Simulation summary

LaIrH6 (R-3m); HSE06; theoretical E_gap 3.49 eV
orthorhombic PbSnS2 (Amm2); HSE06; theoretical minimum direct band gap 1.313 eV